DFT results

r²SCAN gives an In atom (with a share of the trapped electrons; neighbours O at 2.17, 2.23, 2.31 and 2.34 Å; nearest metal Ga at 2.76 Å; 1.94 Å from the defect) at an O vacancy holding one H (charge -1; as H on metal; the missing O was bonded to 1 In and 2 Ga; nearest metals Ga at 1.7 Å, Ga at 1.9 Å, In at 1.9 Å, In at 3.2 Å and In at 3.3 Å) in indium gallium oxide (amorphous, 2 In per 1 Ga) (remark: not checked against measurements; a learned potential made the glass; it may ionize in a larger cell; metals trap two of the electrons, and in HSE06 such forms are almost never as stable as charge +1; without the cell's charged background, about 0.2 eV higher per unit of positive charge; with the core hole its sign may differ) an In 1s XPS binding energy shift (initial-state approximation) referenced to the mean of all In sites in the defect-free film of 0.36 eV and an In 1s binding energy shift in the initial-state approximation, relative to the same atom without the defect of 0.00 eV.
HISS predicts that O interstitial near the amorphous Al2O3/amorphous InGa3Zn2O8 interface (2.2 Å into the amorphous InGa3Zn2O8 from interface 1, bonded to 1 Al + 1 In + 1 Zn at charge +2, bonded to 2 Al + 1 Ga + 1 Zn at charge -2, Fermi level at the VBM of amorphous InGa3Zn2O8, against O2 molecules) (remark: one site in one model; includes a wider rearrangement of the stack; not converged with the cell's size; not checked against measurements) has a ΔEf, charge state 0 of 0.39 eV.